At the DD-PBE0 on HSE06 geometries level, the V_N-Mn_Ga complex in hexagonal gallium(III) nitride (charge -1, spin 2, about C1 symmetry, nucleus: Mn with 3 N at 2.10 to 2.14 Å, part of the defect and with the most spin) (remark: transition-metal guests' couplings missed their lab check; may be spin-contaminated; the orbital term is left out, and may be large) shows a ⁵⁵Mn isotropic hyperfine coupling constant of -110 MHz and an axial hyperfine constant b(⁵⁵Mn) (A∥ = A_iso + 2b) of 11.5 MHz. According to HSE, Mn on Ga's site in zinc-blende GaAs (F-43m) (charge -1, spin 5/2, about Td symmetry, nucleus: Mn with 4 As at 2.51 Å, part of the defect and with the most spin) (remark: transition-metal guests' couplings missed their lab check; the orbital term is left out, and may be large) has a ⁵⁵Mn isotropic hyperfine coupling constant of -67.5 MHz and an axial hyperfine constant b(⁵⁵Mn) (A∥ = A_iso + 2b) of 0.00 MHz. According to HSE, Mn_Zr in monoclinic zirconium oxide (P21/c, no. 14) (charge +1, spin 2, about C1 symmetry, nucleus: Mn with 6 O at 1.83 to 2.05 Å, part of the defect and with the most spin) (remark: transition-metal guests' couplings missed their lab check; the orbital term is left out, and may be large) has a ⁵⁵Mn isotropic hyperfine coupling constant of -98.6 MHz and an axial hyperfine constant b(⁵⁵Mn) (A∥ = A_iso + 2b) of 6.06 MHz. At the r2SCAN on HSE06 geometries level, Mn on Ti's site in anatase TiO2 (I41/amd) (charge -1, spin 2, about D2d symmetry, nucleus: Mn with 6 O at 1.90 to 2.02 Å, part of the defect and with the most spin) (remark: transition-metal guests' couplings missed their lab check; the orbital term is left out, and may be large) shows a ⁵⁵Mn isotropic hyperfine coupling constant of -128 MHz and an axial hyperfine constant b(⁵⁵Mn) (A∥ = A_iso + 2b) of -30.7 MHz.